DFT (r2SCAN) predicts that polar orthorhombic (Pca21) HfO2 with V on 12.5% of the cation sites and N on 6.25% of the anion sites (stress-free, one quasi-random Hf28V4O60N4 cell) has a mean static permittivity (at fixed strain) of 25.9, a static permittivity along the long axis a (at fixed strain) of 20.0, a static permittivity along b (at fixed strain) of 28.5 and a static permittivity along the polar axis c (at fixed strain) of 29.3. PBEsol on r2SCAN geometries predicts that Ru substituting for Zr at the cation-centred (111) coherent twin boundary in zirconium mononitride (ZrN) [Fm-3m] (remark: not checked against measurements; the reference site may not be converged; a lower structure may be missing) has a segregation energy (on the site nearest the fault plane, negative if bound) of -0.553 eV. DFT (r2SCAN) gives antipolar orthorhombic (Pbca) ZrO2 co-doped with 6.25 cat.% Ga and 6.25 cat.% V (stress-free, one quasi-random Zr28Ga2V2O64 cell) (remark: not checked against measurements) an energy relative to the monoclinic phase of 69.0 meV per formula unit. ωB97M-V/SMD//B3LYP-D4 gives the aqueous cleavage of the Si-O bond of Si-OH at a corner of the cage Si4O6, whose other corners bear H (a cluster model of SiO2) by H3PO4 (3 further explicit waters, etchant at 1 mol/L, associative path) (remark: this method missed its lab check) a Gibbs energy of the reactant complex relative to the separated reactants (25 °C) of 12.3 kJ/mol and a Gibbs energy of the first transition state relative to the separated reactants (Si-O forms, 25 °C) of 39.6 kJ/mol. HSE06 on r2SCAN geometries gives an O atom (bonded to 1 Ga and 3 Zn; 3.90 Å from the defect) at interstitial H (charge -1; as a hydroxyl; nearest metals Zn at 2.5 Å, Ga at 2.5 Å, Zn at 2.6 Å, Zn at 2.7 Å and Zn at 3.0 Å) in amorphous Ga-Zn oxide (Ga:Zn = 1:2) (remark: such values missed their lab check; a learned potential made the glass; metals trap two of the electrons, and in HSE06 such forms are almost never as stable as charge +1; includes a lasting rearrangement of the glass) a quadrupole coupling C_Q of ¹⁷O of 3.43 MHz. PBEsol on rescaled r2SCAN geometries predicts that the Al_Mo–S_Mo defect pair in molybdenum (Mo) [Im-3m] (108-site supercell) (remark: the same calculation in r2SCAN missed its lab check on indium's pairs in Cu and Ag; may not be converged with the k-mesh) has a binding energy (of the most stable configuration found, positive if they attract) of 0.032 eV. DD-r2SCAN predicts that the Sn_Si–Se_Si center in elemental silicon-I (net spin 1 μB at charge +1 and 0 μB at charge 0) has a mass-weighted displacement ΔQ between the charge states (+1/0) of 0.37 amu^½ Å and a largest displacement of an atom between the charge states (+1/0) of 0.02 Å. r2SCAN+rVV10 predicts that initially bare anatase TiO2(001), after adsorbing 3.1 HBr per nm² (1.28 nm² cell) (remark: a rebuilt layer, which a real surface needn't reach; the starting surface has a lower form) has a number of broken back bonds in the cell of 3. hybrid DFT (HSE06) predicts that the Na_Mg–Li_Mg center in magnesia (MgO) [Fm-3m] (charge -1, spin 1/2, about Cs symmetry, nucleus: Na with 6 O at 2.20 to 2.26 Å, part of the defect, 2.26 Å from the atom with the most spin) (remark: HSE06, which gave the structure, may spread the hole too far; the isotropic part lacks core polarization) has an isotropic ²³Na hyperfine coupling a of -7.53 MHz and an axial ²³Na hyperfine coupling b (A∥ = a + 2b) of 2.53 MHz. rev-vdW-DF2 on r2SCAN+rVV10 geometries gives the reaction Al-O + H2 → Al-H + H-O of one molecule with one Al-O bond in amorphous Al2SiO5 network (at one 1.7 Å bond picked for a low transition state and for a low product, with the attacked Al bonded to 4 O, and the leaving O to 2 Al at an angle of 126° to the bond) (remark: barely checked against measurements; a learned potential made the glass; other bonds change too; probably about 0.2 eV too low, to judge by coupled cluster on molecules; the search is unsure in glasses with a metal; the attacked bond doesn't fully break) a transition-state energy (relative to the free gas and the empty glass) of 0.78 eV and an activation barrier (from the molecule's lowest state beside the bond) of 0.75 eV. optB86b-vdW on r2SCAN geometries predicts that Co in solid solution in hafnium monocarbide (HfC) [Fm-3m] (rich limits set by the pure elements or spontaneous vacancies, ignoring other compounds) (remark: the same calculation in r2SCAN missed its lab check; this route is in doubt) has an equilibrium activation energy of diffusion by Hf vacancies, from its most stable site (Hf-rich) of 12.29 eV, an equilibrium activation energy of diffusion by C vacancies, from its most stable site (Hf-rich) of 2.17 eV, an equilibrium activation energy of diffusion by Hf vacancies, from its most stable site (C-rich) of 9.47 eV and an equilibrium activation energy of diffusion by C vacancies, from its most stable site (C-rich) of 5.02 eV. PBE0-D3(BJ)/SMD//B3LYP-D4 predicts that the HF2⁻-induced splitting of the Si–Si linkage in Si(SiH3)F2-SiH3 (a molecular model of silicon) in water with NH4⁺ present (3 further explicit waters, etchant at 1 mol/L, its parts already together, associative path) (remark: this method missed its lab check; rough, as its top isn't a saddle; B3LYP-D4 and ωB97M-V disagree, so the saddle may be misplaced) has a log10 of the Eyring rate per bond in s⁻¹ (25 °C, 1 mol/L of preassociated etchant) of -0.2. PBEsol on HSE06 geometries predicts that Hg on Hf's site in monoclinic HfO2 [P21/c] (charge -1, spin 1/2, about C1 symmetry, nucleus: O with 2 Hf at 2.01 to 2.07 Å and 1 Hg at 2.12 Å, 2.69 Å from the atom with the most spin) has an isotropic ¹⁷O hyperfine coupling a of -38.1 MHz, an axial ¹⁷O hyperfine coupling b (A∥ = a + 2b) of -30.4 MHz, a quadrupole coupling eQVzz/h of ¹⁷O of -5.21 MHz and a net spin on the atom (in its Voronoi cell) of 0.188 electrons. DFT (r2SCAN) predicts that an extra Sn atom in amorphous La2O3 (mean over cells' lowest sites) (remark: not checked against measurements; a learned potential made the glass) has a transition level above valence band (+4/+2) of 1.35 eV and a transition level above valence band (+2/0) of 2.92 eV. RPBE on rescaled rev-vdW-DF2 geometries predicts that Pd(111) with subsurface interstitial S (1.7 S atoms/nm², most stable site up to 2.15 Å deep) (remark: the same calculation in rev-vdW-DF2 missed its lab check on pure metals; a host atom moved far off its site) has an absorption energy (S taken from gaseous H2S minus H2, negative if exothermic) of -0.22 eV and an energy relative to S on the surface of 1.14 eV. rev-vdW-DF2 predicts that the saddle-point configuration for an inward F hop at the Si-terminated TaSi2(10-12) surface (the most weakly bound atom of an adsorbed layer of 9.8 F atoms/nm² (10 per cell), with the others left on the surface, between its most stable site on the surface and that up to 2.15 Å deep) (remark: the layer reconstructs the surface, and other reconstructions may be lower; the saddle leads to a state with another adatom moved) has a largest displacement of a host atom (in the cell, from all its F atoms together) of 1.33 Å and a strain energy of the host lattice (in the cell, from all its F atoms together) of 5.51 eV. HSE06 ΔSCF gives an O atom (bonded to 2 Ge at 1.73 to 1.88 Å with an angle of 138°; 0.0 Å from the defect's centre; 4.4 Å into the amorphous GeO2 from the interface) at an O dangling bond (backed by one Ge) (charge -1; 4.4 Å into the amorphous GeO2 from the interface) in a stack of GeO2-covered Ge(001) (model #2) (remark: atoms' shifts narrowly missed their lab check; one small model of the interface) a core-level O 1s binding-energy shift (relative to the mean line inside the amorphous GeO2 without the defect) of -1.54 eV. RPBE//rev-vdW-DF2 gives the reaction WOCl4* → WCl4* + O* on Si-terminated tetragonal WSi2(112) precovered with 4.8 CH3 per nm² (1.24 nm² cell) an energy of the transition state relative to the gas-phase reactant of 2.31 eV. DFT (r2SCAN) predicts that Cl at a vacancy trap on the Ta sublattice of tantalum diboride (TaB2) [P6/mmm] (Cl next to 10 B and 2 Ta, including the vacancy's formation, Cl taken from Cl2 gas, removed Ta referred to the pure element) (remark: not checked against measurements; the real crystal is probably full of vacancies, unlike this ideal one) has a solution energy (without zero-point energy) of 6.90 eV and a solution energy (with zero-point energy) of 6.94 eV. r2SCAN+rVV10 gives a C atom (bonded to 3 H and C; one of 2 alike) of intact adsorbed acetone on clean, distorted cubic TaN(100) surface (coverage 0.65 per nm²) (remark: the thin slab distorts; the surface is metastable, as it has a lower form) a shortest bond length C-H of 1.09 Å, a longest bond length C-H of 1.10 Å, a bond length C-C of 1.52 Å and a height above the adsorbate-free surface's top heavy atom of 2.5 Å. PBE0-D3(BJ)/SMD//B3LYP-D4 gives the reaction CH3C(O)OOH + SiF3(Ge(SiH3)3) → CH3COOH + SiF3(OGe(SiH3)3) in water (undissociated molecules at 1 mol/L in pure water, no explicit solvent) (remark: checked against only a few measurements) a Gibbs energy of reaction at 25 °C of -424.2 kJ/mol. r2SCAN+rVV10 gives the band of the Ge-S stretch of S bonded to Ge and Hf (mixed with the Hf-S stretch of S bonded to Ge and Hf; one mode per cell) at the reacting site after the step S-H* + HfCl4 → S-HfCl3* + HCl on Ge(100)-(2×1), with one SH and one H on each dimer, and every SH on the same side of the row (1.3 nm² cell) (remark: not checked against measurements; the product may have lower forms) an infrared intensity (per cell, field normal to the surface) of 17 km/mol. r2SCAN+rVV10 on r2SCAN geometries predicts that an extra La atom in amorphous Al3O3N (charge +2, Fermi level at mid-gap, mean over cells' lowest sites) (remark: not checked against measurements; a learned potential made the glass; charge or spin leaves the guest in some cells) has a solution energy (against bulk La) of -1.41 eV and a solution energy (against a free La atom) of -5.63 eV. RPBE on r2SCAN+rVV10 geometries gives one Mn atom on free-standing monolayer 1T-SnS2 with one S vacancy in the upper face (remark: the same calculation in r2SCAN+rVV10 missed its lab check; a lower state that displaces an atom of the sheet isn't counted) an energy relative to an adatom on the pristine sheet (at its deepest site) of -1.10 eV.